| Formula | System | Functional | Remark | Initial-state Ga 1s core-level binding energy shift relative to the Ga average in the defect-free film [eV] | Initial-state Ga 1s core-level shift (CLS) from the same atom's binding energy in the pristine structure [eV] |
|---|---|---|---|---|---|
| amorphous InGaZnO4 | Ga atom (bonded to 5 O; 3.66 Å from the defect) at interstitial H (charge +1; as a hydroxyl; nearest metals Ga at 2.3 Å, Zn at 2.6 Å, In at 2.8 Å, In at 2.9 Å and In at 3.0 Å) | DFT (r2SCAN) | not checked against measurements; a learned potential made the glass; includes a lasting rearrangement of the glass; without the cell's charged background, about 0.2 eV higher per unit of positive charge; with the core hole its sign may differ | -0.08 | -0.16 |
| amorphous In-Ga-Zn oxide (In:Ga:Zn = 4:2:3) | Ga atom (bonded to 5 O; 3.43 Å from the defect) at an O vacancy holding one H (charge +1; as H on metal; the missing O was bonded to 3 In and 1 Zn; nearest metals In at 2.1 Å, In at 2.3 Å, Zn at 2.3 Å, In at 2.4 Å and Zn at 3.2 Å) | DFT (r2SCAN) | not checked against measurements; a learned potential made the glass; without the cell's charged background, about 0.2 eV higher per unit of positive charge; with the core hole its sign may differ | 0.45 | 0.27 |